Calculated properties

r2SCAN run on diffusion of the interstitial C along the Σ5 (310)[001] symmetric tilt grain boundary in CsCl-type RhAl (remark: not checked against measurements) finished: segregation energy from the same defect in bulk RhAl (negative if bound) = -2.96 eV